Calculated properties

amorphous SiO$_{2}$ surface with an OH density of 4.1 nm⁻², reaction O-H* + O-Hf(OH)3* → (O)2Hf(OH)2* + H2O (condensation; following O-H* + HfCl4 → O-HfCl3* + HCl and then O-HfCl3* + H2O → O-HfCl2(OH)* + HCl and then O-HfCl2(OH)* + H2O → O-HfCl(OH)2* + HCl and then O-HfCl(OH)2* + H2O → O-Hf(OH)3* + HCl; the grafted Hf is bonded to one O and one OH of the surface), periodic surface cell, 1.45 nm² by transition-state theory on HSE06-D3(BJ)//r2SCAN+rVV10 (remark: not checked against measurements; may be largely strain; one patch of a glass that a learned potential made; the products lie above the transition state) => decadic logarithm of the kinetic constant for passing over the barrier, k in s⁻¹, at 100 °C 6.5, decadic logarithm of the kinetic constant for passing over the barrier, k in s⁻¹, at 200 °C 7.6, decadic logarithm of the kinetic constant for passing over the barrier, k in s⁻¹, at 300 °C 8.4, decadic logarithm of the kinetic constant for passing over the barrier, k in s⁻¹, at 400 °C 8.9
a-InGaZnO$_{4}$, In atom (bonded to 5 O; 3.24 Å from the defect) at interstitial H (charge +1; as a hydroxyl; nearest metals Ga at 2.4 Å, Zn at 2.5 Å, Zn at 2.7 Å, Zn at 2.8 Å and Ga at 3.0 Å) by r2SCAN (remark: such values missed their lab check, which had only other elements; a learned potential made the glass) => C_Q (e²qQ/h) of ¹¹⁵In 343 MHz, asymmetry parameter of the nuclear quadrupole interaction 0.35
bare Ru(0001) surface, reaction RuCpEt(CO)2 → Ru(C5H5)Et(CO)* + CO* (RuCpEt(CO)2 = dicarbonyl(cyclopentadienyl)(ethyl)ruthenium) at a full inhibitor layer of butanethiol (bound by BuSH → C4H9S* + ½ H2; 5.7 per nm²), less one molecule per cell,, lateral cell area 1.57 nm², under 10 Pa of gas by transition-state theory on r2SCAN+rVV10 (remark: not checked against measurements; from a constrained structure, not a true saddle; the inhibitors move aside, over an unknown barrier; the product can fall back, so it assumes a further step that takes 1 s; the top may be a constrained point on the way into the layer; with estimated vibrations) => log10 of the net rate per site in s⁻¹ at 150 °C, ignoring competing reactions -11.0, log10 of the net rate per site in s⁻¹ at 250 °C, ignoring competing reactions -9.4, log10 of the net rate per site in s⁻¹ at 350 °C, ignoring competing reactions -9.1